First-principles data

HSE06 on r2SCAN geometries predicts that an O atom (bonded to 1 In, 1 Ga and 1 Zn; to 1 In, 1 Ga and 2 Zn without the defect; 3.29 Å from the defect) at interstitial H (charge +1; as a hydroxyl; nearest metals Ga at 2.4 Å, Zn at 2.4 Å, Zn at 2.5 Å, Zn at 2.8 Å and Ga at 2.9 Å) in amorphous InGaZnO<sub>4</sub> (remark: such values missed their lab check; a learned potential made the glass) has a C_Q(¹⁷O) of 5.65 MHz.